Simulation summary

At the GGA-PBEsol level, rhombohedral BaCaCuIn (R3m) shows a lowest zone-center optical phonon frequency (negative if imaginary) of 68.09 1/cm. At the GGA-PBEsol level, orthorhombic BaSrPd2Al4 (Amm2) shows a lowest zone-center optical phonon frequency (negative if imaginary) of 67.70 1/cm, an electron-phonon interaction constant lambda of 0.363 and an electronic mean free path at T = 300 K of 7.451 nm. According to MACE-MPA-0 (machine-learned potential), tetragonal MgCd4O5 (I-4) (-0.75% uniaxial strain along [001]) has a lowest zone-center optical phonon frequency (negative if imaginary) of 80.25 1/cm. According to GGA-PBEsol, NaRhS2 (P-3m1) (+2% uniaxial strain along [11-20], other dimensions held) has a lowest zone-center optical phonon frequency (negative if imaginary) of 116.2 1/cm. According to GGA-PBEsol, Cd2HgTe3 (Cmc21) has a lowest zone-center optical phonon frequency (negative if imaginary) of 22.37 1/cm, a κl,avg (300 K) of 1.620 W/m-K and a directionally averaged lattice thermal conductivity at 300 K without isotope scattering of 1.626 W/m-K. According to r²SCAN, trigonal LuCuS2 (P3m1) has a lowest zone-center optical phonon frequency (negative if imaginary) of 81.05 1/cm. According to rVV10, PS (C2/c) (at 4 GPa) has a lowest zone-center optical phonon frequency (negative if imaginary) of -27.66 1/cm. According to PET-OMAD-S (machine-learned potential), orthorhombic V5Pd (Cmmm) has a lowest zone-center optical phonon frequency (negative if imaginary) of 141.5 1/cm. According to PET-OMat-S (machine-learned potential), monoclinic FeCr2S4 (C2/m) (at 3 GPa) has a lowest zone-center optical phonon frequency (negative if imaginary) of 134.1 1/cm. At the HSE level, orthorhombic Zr3NiN (Cmcm) shows a lowest zone-center optical phonon frequency (negative if imaginary) of 106.8 1/cm. At the rVV10 level, rhombohedral Sb2S2Se (R-3m) shows a lowest zone-center optical phonon frequency (negative if imaginary) of 51.44 1/cm. At the SOGGA level, tetragonal Li3BN2 (P42/mnm) shows a lowest zone-center optical phonon frequency (negative if imaginary) of 119.8 1/cm. At the GGA-PBEsol level, triclinic AlSb3Nb4O16 (P1) (remark: doubtful: the cell isn't fully relaxed) shows a lowest zone-center optical phonon frequency (negative if imaginary) of 57.71 1/cm, a mean high-frequency relative permittivity of 5.663 and a directionally averaged long-wavelength refractive index of 2.380. At the SevenNet-l3i5 (machine-learned potential) level, Au5Si (P-62m) (remark: doubtful: it relaxed to a cell whose proportions differ from the given one's by over 8%) shows a lowest zone-center optical phonon frequency (negative if imaginary) of -91.25 1/cm. At the GGA-PBEsol level, monoclinic PdPtZn10 (C2/m) shows a lowest zone-center optical phonon frequency (negative if imaginary) of 60.47 1/cm. According to PET-OMAD-S (machine-learned potential), orthorhombic Sn2GeSi5 (Cmm2) has a lowest zone-center optical phonon frequency (negative if imaginary) of 54.39 1/cm, a κl,avg (300 K) of 24.04 W/m-K and a directionally averaged lattice thermal conductivity at 300 K without isotope scattering of 26.44 W/m-K. At the r²SCAN level, rhombohedral ScGaZnO4 (R3m) shows a lowest zone-center optical phonon frequency (negative if imaginary) of 105.3 1/cm, a mean high-frequency relative permittivity of 4.041, a directionally averaged long-wavelength refractive index of 2.010 and an extraordinary minus ordinary refractive index of -0.030. According to r²SCAN+rVV10, hexagonal SnReS2Se2 (P-6m2) has a lowest zone-center optical phonon frequency (negative if imaginary) of 17.46 1/cm. According to GGA-PBEsol, trigonal BaSrPd2P2 (P-3m1) has a lowest zone-center optical phonon frequency (negative if imaginary) of 72.15 1/cm, an e-ph resistivity at 300 K (I ∥ ab) of 24.35 μΩ-cm, a ρc (phonon-limited, 300 K) of 775.4 μΩ-cm, an electron-phonon interaction constant lambda of 0.603 and an electronic mean free path at T = 300 K of 5.675 nm. At the r²SCAN level, Rb5AuI4 (I4/mmm) (+1% biaxial strain in the (001) plane) shows a lowest zone-center optical phonon frequency (negative if imaginary) of 13.78 1/cm, a mean high-frequency relative permittivity of 2.766, a directionally averaged long-wavelength refractive index of 1.663 and an extraordinary minus ordinary refractive index of -0.002. At the GGA-PBEsol level, InAl2 (C2/m) shows a lowest zone-center optical phonon frequency (negative if imaginary) of 41.29 1/cm. According to DFT-LDA, trigonal CsTiO6Br (P312) has a lowest zone-center optical phonon frequency (negative if imaginary) of 29.48 1/cm. At the GGA-PBEsol level, triclinic Ag2AlAsS4 (P1) shows a lowest zone-center optical phonon frequency (negative if imaginary) of 38.73 1/cm, a mean high-frequency relative permittivity of 9.215 and a directionally averaged long-wavelength refractive index of 3.036. At the GGA-PBEsol level, orthorhombic MgCu3B (Amm2) shows a lowest zone-center optical phonon frequency (negative if imaginary) of 66.44 1/cm. At the GGA-PBEsol level, GaAsO4 (I-4) shows a lowest zone-center optical phonon frequency (negative if imaginary) of 133.8 1/cm, a mean high-frequency relative permittivity of 2.789, a directionally averaged long-wavelength refractive index of 1.670 and an extraordinary minus ordinary refractive index of 0.014. According to N12, double perovskite Ba2ScSbO6 (+2.25% biaxial strain in the (001) plane, other dimensions held) has a lowest zone-center optical phonon frequency (negative if imaginary) of 100.3 1/cm, a mean high-frequency relative permittivity of 4.432, a directionally averaged long-wavelength refractive index of 2.105 and an extraordinary minus ordinary refractive index of 0.006. According to rVV10, trigonal Pt3S2Se4 (P3m1) has a lowest zone-center optical phonon frequency (negative if imaginary) of 28.74 1/cm. According to r²SCAN+D3(BJ), orthorhombic AuF2 (Cmce) (remark: doubtful) has a lowest zone-center optical phonon frequency (negative if imaginary) of -120.0 1/cm. At the PET-MAD-S 1.6+D3(BJ) (machine-learned potential) level, triclinic MgZnSi2Sb3P (P1) (+1.6% uniaxial strain along [001], other dimensions held) shows a lowest zone-center optical phonon frequency (negative if imaginary) of 61.77 1/cm. At the SevenNet-l3i5+D3(BJ) (machine-learned potential) level, trigonal Al4P3As (P3m1) shows a lowest zone-center optical phonon frequency (negative if imaginary) of 67.69 1/cm. According to r²SCAN, tetragonal Zn3SnS4 (I-42m) has a lowest zone-center optical phonon frequency (negative if imaginary) of 53.57 1/cm. According to GGA-PBEsol, rhombohedral AlB3As4 (R3m) (at 10 GPa) has a lowest zone-center optical phonon frequency (negative if imaginary) of 53.89 1/cm.